First-principles data

1. LaO₄Y (Cm): revTPSS volume 14.1 Å³/atom